Simulation summary

r²SCAN run on MgCu2O4 (Imma), neutral Mg vacancy, 28-atom cell finished: density of states within about 0.4 eV of the Fermi level = 0.420 states/eV per atom, spin polarisation near the Fermi level = -53.78 %, net spin moment of the cell = 10 μB, largest spin moment on one atom = 0.834 μB
GGA-PBEsol run on intermetallic GdRu₄Sn₆ (I-42m), Sb on the Sn site (site 1 of 2), with 16.7% antimony (remark: doubtful: the average over energy may be far from the value at the Fermi level itself, and can even change the other way) finished: density of states within about 0.4 eV of the Fermi level = 0.323 states/eV per atom
GGA-PBEsol run on titanium hafnium niobium oxide (TiHf₂NbO₈) (P1), neutral Hf interstitial, cell size N_atoms = 36 finished: density of states within about 0.4 eV of the Fermi level = 0.310 states/eV per atom, spin polarisation near the Fermi level = 16.84 %, net spin moment of the cell = 1.072 μB, largest spin moment on one atom = 0.333 μB
GGA-PBEsol run on γ-Ti3O5 (C2/c), Be substituting for O (site 1 of 3), 1 in 20 finished: density of states within about 0.4 eV of the Fermi level = 0.563 states/eV per atom
r2SCAN+rVV10 run on Hf2Si (I4/mcm), Fe substituting for Hf, 1 in 16 finished: density of states within about 0.4 eV of the Fermi level = 0.472 states/eV per atom, spin polarisation near the Fermi level = 12.31 %, net spin moment of the cell = 2.628 μB, largest spin moment on one atom = 2.984 μB
GGA-PBEsol run on intermetallic MgY₂Ag₅ (I4/mmm) finished: density of states within about 0.4 eV of the Fermi level = 0.554 states/eV per atom
HISS run on barium gold silicide (BaAu₃Si) (I4mm) finished: density of states within about 0.4 eV of the Fermi level = 0.329 states/eV per atom
r2SCAN+SOC run on intermetallic Ba₂Mg₄InGa₃ (P-4m2), Ge on the In site, site fraction 1/4 finished: density of states within about 0.4 eV of the Fermi level = 0.588 states/eV per atom
HSE run on La4AgAl (P4/mmm), neutral La vacancy (next to 1 Ag, 4 Al and 9 La), 24-atom cell finished: density of states within about 0.4 eV of the Fermi level = 0.794 states/eV per atom
r²SCAN run on hafnium zirconium nitride (Hf₃ZrN₄) (P6₃/mmc), Bi on the Hf site (site 1 of 2), with 5.56% bismuth finished: density of states within about 0.4 eV of the Fermi level = 0.222 states/eV per atom
LDA run on intermetallic Ag₈Ga (I4/mmm), neutral interstitial H atom, cell size N_atoms = 27 finished: density of states within about 0.4 eV of the Fermi level = 0.260 states/eV per atom
HSE run on intermetallic SrSc₂In₃ (P4/mmm), neutral Sc vacancy, cell size N_atoms = 24 finished: density of states within about 0.4 eV of the Fermi level = 0.488 states/eV per atom